Relaxed structures from a DFT study of an O vacancy near the interface of HfO2 on Si(001)

They can include metastable forms and reference structures, such as a clean host or a free molecule. Learned potentials proposed many of the starting structures, and made any amorphous part.

A reaction's end (H6Hf39O89Si104), relaxed in HSE06 under constraints:
238
Lattice="10.8885 0 0 0 10.8885 0 -0.3885 -0.5417 31.6355" pbc="T T T"
O 1.334 9.357 0.186
O 1.184 4.141 0.308
Si 7.638 8.393 0.407
Si 0.165 10.487 0.405
Si 5.367 10.717 0.448
Si 2.405 3.079 0.564
Si 5.83 4.978 0.746
Si 10.871 5.194 0.663
Si 2.391 8.229 0.716
Si 7.442 3.189 0.773
Si 1.231 1.321 1.69
Si 9.327 9.491 1.703
Si 6.531 1.344 1.866
Si 9.302 4.041 1.942
Si 3.971 4.115 1.944
Si 6.69 6.805 1.911
Si 3.926 9.515 1.897
Si 1.134 6.754 1.984
Si 8.013 -0.01 3.121
Si 2.545 0.028 3.187
Si 10.722 2.613 3.152
Si 5.277 8.135 3.24
Si 10.62 8.162 3.209
Si 5.21 2.667 3.295
Si 2.582 5.453 3.283
Si 8.045 5.484 3.306
Si 9.348 1.317 4.547
Si 1.184 4.026 4.534
Si 1.149 9.533 4.524
Si 6.66 9.527 4.532
Si 3.864 1.329 4.637
Si 6.62 4.075 4.577
Si 3.904 6.819 4.63
Si 9.374 6.819 4.662
Si 5.282 -0.03 5.919
Si 10.69 -0.026 5.924
Si 7.995 2.7 5.906
Si 10.75 5.41 5.927
Si 2.507 8.181 5.922
Si 7.977 8.182 5.948
Si 2.514 2.709 5.956
Si 5.26 5.428 5.952
Si 1.15 1.345 7.286
Si 6.629 1.344 7.284
Si 3.888 4.07 7.31
Si 9.356 4.065 7.263
Si 1.19 6.787 7.303
Si 6.62 6.809 7.287
Si 3.897 9.515 7.27
Si 9.339 9.519 7.313
Si 2.536 -0.007 8.61
Si 5.261 2.701 8.646
Si 10.696 2.715 8.64
Si 8 5.442 8.604
Si 5.239 8.149 8.635
Si 7.975 -0.011 8.669
Si 2.542 5.435 8.681
Si 10.696 8.143 8.652
Si 3.871 1.339 9.993
Si 9.345 1.368 10.004
Si 1.16 4.06 10.023
Si 6.639 4.099 9.959
Si 3.917 6.796 10.028
Si 9.337 6.772 10.01
Si 1.192 9.52 9.973
Si 6.582 9.506 10.009
Si 10.737 0.006 11.324
Si 7.994 2.767 11.325
Si 7.926 8.103 11.343
Si 2.541 8.174 11.347
Si 5.207 -0.018 11.363
Si 2.525 2.691 11.373
Si 5.287 5.415 11.358
Si 10.7 5.426 11.389
Si 6.562 1.444 12.606
Si 9.329 9.51 12.571
Si 3.915 4.052 12.698
Si 1.219 6.793 12.7
Si 1.176 1.339 12.769
Si 9.332 4.079 12.77
Si 6.604 6.746 12.786
Si 3.855 9.511 12.767
Si 7.961 0.059 13.794
Si 10.664 8.162 13.938
Si -0.154 2.744 14.123
Si 5.248 2.715 14.1
Si 2.625 5.44 14.059
Si 5.193 8.107 14.104
Si 2.522 -0.007 14.177
Si 7.968 5.387 14.189
Si 6.642 9.612 15.133
Si 9.234 1.335 15.27
Si 9.44 6.787 15.394
Si 1.093 9.433 15.405
Si 3.938 1.346 15.538
Si 1.265 4.126 15.451
Si 6.558 4.038 15.581
Si 3.904 6.752 15.595
Si 8.081 8.367 16.408
Si 10.299 -0.28 16.542
Si 1.96 7.626 16.622
Si 5.522 0.021 16.727
Si 7.675 2.311 16.735
Si 0.307 5.877 16.694
Si 2.842 3.013 16.827
Si 5.1 5.236 17.068
O 9.143 9.503 17.18
O 6.663 1.101 17.264
O 6.953 7.685 17.318
O 3.905 4.13 17.479
H 8.361 2.85 17.936
O 10.569 0.41 18.012
H 2.165 8.056 18.024
O 4.956 9.995 17.983
O 2.212 2.351 18.177
O -0.037 5.405 18.2
H 4.622 2.124 18.287
O 5.717 5.742 18.503
H 4.497 1.55 18.84
Hf 5.994 7.972 19.048
Hf 9.221 10.224 19.303
Hf 1.001 1.382 19.428
O 7.723 8.955 19.427
O 1.687 10.3 19.519
O 3.926 7.867 19.572
Hf 3.662 9.915 19.724
O 10.576 2.817 19.797
O 8.093 0.875 19.916
O 8.589 6.121 19.869
Hf 10.128 4.832 19.956
O 5.985 2.917 20.142
Hf 3.961 3.14 20.244
O 10.114 8.739 20.296
O 2.511 4.558 20.512
Hf 6.851 4.926 20.478
O 5.478 9.753 20.626
O 8.518 3.752 20.659
O 6.534 7.088 20.738
O 10.504 0.36 20.772
Hf 6.27 0.877 20.859
O 2.123 1.994 21.019
O 4.839 5.025 21.061
Hf 3.342 6.583 21.15
Hf 8.401 7.83 21.181
Hf 9.237 1.989 21.391
O 0.355 5.258 21.537
Hf 0.844 9.566 21.478
O 1.529 7.631 21.568
O 2.938 10.058 21.618
O 7.608 9.882 21.91
O 7.362 1.917 22.251
O 4.045 2.886 22.285
Hf 1.679 3.797 22.293
O 4.439 7.661 22.311
O 9.15 6.329 22.429
O 6.918 4.915 22.515
O -0.198 2.804 22.565
O 5.279 0.455 22.7
Hf 3.242 0.868 22.692
O 10.177 8.706 22.825
Hf 5.712 9.095 22.783
O 3.058 5.444 22.94
Hf 0.173 6.747 22.997
Hf 5.029 4.523 23.244
O 7.431 7.943 23.245
O 1.075 -0.294 23.279
O 9.282 0.726 23.401
O 2.056 2.222 23.651
Hf 8.633 9.742 23.727
Hf 7.863 5.994 24.037
Hf 0.241 1.455 24.094
Hf 6.787 1.477 24.142
O 0.889 5.033 24.061
O 1.645 7.719 24.34
O 5.96 3.229 24.444
O 3.342 -0.283 24.47
O 5.766 5.978 24.531
O 6.711 10.34 24.46
O 9.957 6.634 24.843
O 5.007 8.566 24.764
Hf 2.63 5.998 24.958
O 3.678 4.25 25.088
O 8.571 4.405 25.238
Hf 1.691 9.578 25.248
O 0.28 2.846 25.544
O 5.153 1.311 25.631
O 8.896 9.599 25.712
O 0.779 0.398 25.802
O 8.019 1.505 25.782
Hf 10.544 4.787 25.776
O 7.686 7.038 25.85
Hf 4.8 10.252 25.901
Hf 5.713 7.238 26.12
Hf 4.422 3.002 26.389
O 3.685 6.828 26.493
O 1.437 5.658 26.555
Hf 9.454 7.761 26.576
O 0.378 8.708 26.729
O 3.078 9.487 26.786
Hf 7.841 3.275 26.886
O 5.977 4.166 26.923
O 6.245 9.167 27.063
Hf 8.052 -0.154 27.323
O 2.558 2.686 27.347
Hf 0.527 1.817 27.364
O 9.822 3.38 27.369
O 9.931 5.979 27.519
O 9.862 0.486 27.862
O 4.537 0.29 27.958
O 7.147 1.678 28.044
Hf 2.375 6.656 28.127
O 6.147 6.71 28.133
O 8.944 8.893 28.215
O 1.47 0.21 28.561
O 3.717 5.268 28.677
Hf -0.035 9.715 28.695
O 4.774 2.928 28.796
O 7.861 4.306 28.759
Hf 3.15 9.92 28.806
Hf 5.887 4.865 28.908
Hf 10.144 4.62 29.032
O 1.669 8.449 28.996
O 0.579 2.97 29.09
O 6.97 -0.471 29.193
Hf 2.553 3.605 29.165
O 1.25 5.354 29.193
Hf 6.37 8.464 29.189
Hf 5.676 1.14 29.286
O 4.391 8.422 29.253
O 7.488 7.368 30.52
O 10.237 10.242 30.52
O 4.457 -0.034 30.66
O 2.784 2.441 30.773
O 5.379 4.851 30.821
H 7.269 2.307 30.931
O 9.802 5.119 30.918
H 2.659 7.008 31.202
O 6.091 9.026 31.615

A reaction's end (H6Hf39O89Si104), relaxed in HSE06:
238
Lattice="10.8885 0 0 0 10.8885 0 -0.3885 -0.5417 31.6355" pbc="T T T"
O 1.351 9.366 0.18
O 1.198 4.156 0.311
Si 7.649 8.4 0.407
Si 0.173 10.486 0.409
Si 5.393 10.736 0.459
Si 2.405 3.078 0.579
Si 5.845 4.978 0.736
Si 10.874 5.197 0.669
Si 2.408 8.238 0.715
Si 7.459 3.191 0.776
Si 1.234 1.321 1.7
Si 9.341 9.489 1.711
Si 6.553 1.352 1.884
Si 3.987 4.116 1.943
Si 6.702 6.807 1.907
Si 3.944 9.524 1.896
Si 9.315 4.042 1.953
Si 1.147 6.76 1.981
Si 8.033 -0.008 3.132
Si 2.56 0.03 3.191
Si 10.734 2.614 3.165
Si 5.291 8.139 3.24
Si 10.638 8.164 3.215
Si 5.226 2.674 3.304
Si 2.597 5.456 3.281
Si 8.057 5.489 3.309
Si 1.202 4.029 4.539
Si 1.166 9.535 4.529
Si 6.677 9.528 4.538
Si 3.88 1.332 4.643
Si 9.366 1.317 4.56
Si 6.637 4.08 4.585
Si 3.92 6.821 4.631
Si 9.389 6.82 4.667
Si 5.3 -0.029 5.924
Si 10.711 -0.025 5.933
Si 8.011 2.703 5.913
Si 10.767 5.412 5.933
Si 2.526 8.183 5.926
Si 2.532 2.712 5.965
Si 5.277 5.432 5.958
Si 7.995 8.183 5.955
Si 1.169 1.346 7.296
Si 6.647 1.346 7.291
Si 3.91 4.072 7.317
Si 9.375 4.066 7.269
Si 1.211 6.788 7.309
Si 6.639 6.81 7.294
Si 3.917 9.515 7.276
Si 9.36 9.519 7.321
Si 2.559 -0.007 8.619
Si 10.713 2.715 8.649
Si 8.021 5.442 8.611
Si 5.258 8.15 8.643
Si 7.996 -0.009 8.674
Si 5.282 2.703 8.657
Si 2.565 5.437 8.686
Si 10.719 8.143 8.661
Si 3.892 1.34 10.004
Si 9.361 1.369 10.016
Si 1.187 4.057 10.024
Si 6.664 4.099 9.972
Si 3.939 6.795 10.039
Si 9.361 6.769 10.016
Si 1.218 9.52 9.984
Si 6.603 9.509 10.012
Si -0.125 0.011 11.33
Si 8.012 2.765 11.346
Si 7.947 8.105 11.341
Si 5.232 -0.016 11.371
Si 2.546 2.692 11.386
Si 5.308 5.41 11.372
Si 10.731 5.421 11.389
Si 2.568 8.175 11.361
Si 6.569 1.448 12.631
Si 9.351 9.512 12.564
Si 3.94 4.042 12.717
Si 1.248 6.783 12.706
Si 1.199 1.341 12.786
Si 9.377 4.071 12.776
Si 6.63 6.749 12.787
Si 3.886 9.517 12.781
Si 7.99 0.063 13.79
Si 10.685 8.158 13.921
Si 5.242 2.697 14.148
Si 2.656 5.434 14.076
Si 5.23 8.114 14.115
Si 2.548 -0.002 14.191
Si -0.121 2.74 14.159
Si 8.008 5.386 14.168
Si 6.679 9.627 15.139
Si 9.248 1.323 15.289
Si 9.465 6.788 15.378
Si 1.12 9.42 15.379
Si 1.314 4.121 15.494
Si 3.919 1.328 15.623
Si 6.616 4.038 15.557
Si 3.944 6.751 15.602
Si 8.112 8.364 16.404
Si 10.338 10.586 16.526
Si 1.991 7.629 16.608
Si 5.542 0.008 16.746
Si 0.332 5.89 16.68
Si 7.682 2.306 16.751
Si 2.898 3.056 16.933
Si 5.201 5.246 17.045
O 9.196 9.478 17.187
O 6.62 1.146 17.297
O 6.984 7.688 17.313
O 4.081 4.089 17.481
H 8.379 2.847 17.942
O 10.654 0.382 17.989
H 2.166 8.081 18.005
O 5.057 9.916 17.982
O -0.036 5.436 18.186
H 2.901 0.452 18.449
O 2.346 2.654 18.417
O 5.794 5.749 18.486
Hf 5.972 8.046 19.008
Hf 9.292 10.166 19.305
Hf 1.131 1.245 19.383
O 7.737 8.961 19.423
O 3.88 7.882 19.531
Hf 3.568 9.951 19.636
O 1.508 10.034 19.657
O 8.123 0.822 19.85
O -0.205 2.762 19.778
Hf 10.152 4.777 19.911
O 8.601 6.093 19.908
O 5.871 2.877 20.03
H 4.359 1.019 20.068
Hf 3.849 3.213 20.206
Hf 6.831 4.931 20.39
O 10.068 8.693 20.394
O 8.498 3.694 20.493
O 2.448 4.616 20.535
O 5.435 9.777 20.565
O 6.493 7.091 20.678
O 10.525 0.351 20.764
Hf 6.299 0.868 20.761
O 2.187 1.913 20.998
O 4.805 5.024 20.989
Hf 3.332 6.617 21.13
Hf 8.339 7.79 21.172
Hf 9.277 1.979 21.294
Hf 0.838 9.526 21.537
O 0.281 5.234 21.551
O 1.523 7.602 21.618
O 2.961 10.131 21.606
O 7.547 9.906 21.909
O 7.38 1.904 22.135
O 3.985 2.915 22.244
Hf 1.639 3.813 22.32
O 4.429 7.676 22.293
O 6.9 4.962 22.429
O 9.123 6.355 22.468
O 5.256 0.522 22.618
O -0.228 2.785 22.553
Hf 5.664 9.143 22.747
Hf 3.207 0.881 22.752
O 3.056 5.443 22.941
O 10.181 8.716 22.931
Hf 0.143 6.736 23.02
Hf 5.031 4.521 23.196
O 7.373 7.951 23.222
O 1.089 -0.269 23.305
O 9.217 0.72 23.425
O 2.005 2.243 23.662
Hf 8.587 9.718 23.722
Hf 7.821 5.986 24.024
Hf 0.188 1.444 24.099
Hf 6.824 1.49 24.053
O 0.878 5.014 24.057
O 6.066 3.253 24.297
O 1.645 7.702 24.366
O 6.63 10.364 24.44
O 3.331 -0.264 24.479
O 5.727 5.978 24.508
O 4.964 8.58 24.752
O 9.947 6.617 24.864
Hf 2.635 5.967 24.952
O 3.689 4.207 25.096
O 8.546 4.406 25.224
Hf 1.671 9.568 25.256
O 0.236 2.833 25.546
O 5.124 1.379 25.576
O 8.836 9.595 25.709
O 0.752 0.394 25.809
O 7.983 1.498 25.771
Hf 10.513 4.779 25.784
O 7.651 7.04 25.829
Hf 4.82 10.293 25.87
Hf 5.675 7.255 26.095
Hf 4.345 2.971 26.459
O 1.419 5.626 26.544
O 3.664 6.808 26.497
Hf 9.418 7.759 26.569
O 0.344 8.71 26.721
O 3.082 9.483 26.765
Hf 7.795 3.268 26.854
O 5.932 4.143 26.901
O 6.229 9.185 27.046
Hf 8.021 -0.146 27.318
Hf 0.478 1.81 27.371
O 2.488 2.682 27.381
O 9.776 3.375 27.363
O 9.901 5.979 27.519
O 4.512 0.326 27.929
O 9.834 0.473 27.871
O 7.127 1.687 28.042
Hf 2.322 6.628 28.113
O 6.108 6.718 28.117
O 8.913 8.882 28.217
O 1.443 0.199 28.558
O 7.823 4.318 28.74
O 3.665 5.259 28.692
Hf -0.06 9.705 28.698
O 4.732 2.931 28.787
Hf 3.134 9.911 28.758
Hf 5.847 4.868 28.885
Hf 10.072 4.612 29.033
O 1.661 8.437 28.97
O 0.512 2.961 29.109
O 6.949 -0.461 29.18
Hf 2.479 3.606 29.197
O 1.193 5.346 29.192
Hf 6.381 8.468 29.18
Hf 5.651 1.147 29.284
O 4.411 8.479 29.282
O 7.492 7.376 30.518
O 10.228 10.23 30.526
O 4.493 0.014 30.687
O 2.762 2.427 30.778
O 5.388 4.846 30.809
H 7.288 2.301 30.937
O 9.78 5.106 30.93
H 2.67 7.015 31.198
O 6.115 9.044 31.627
